Calculated properties

Task: estimate the PBEsol on HSE06 geometries result for an Y–Al defect pair (YHf–AlHf) in polar orthorhombic HfO2 (Pca21, No. 29) (charge -1, spin 1/2, about C1 symmetry, nucleus: Hf with 7 O at 2.06 to 2.30 Å, 3.58 Å from the atom with the most spin) (remark: this charge is never the stable one; the electron may be partly the host's own; the isotropic part lacks core polarization).
Answer: A_iso(¹⁷⁷Hf) -5.30 MHz and ¹⁷⁷Hf anisotropic hyperfine parameter b (A∥ = a + 2b) 0.35 MHz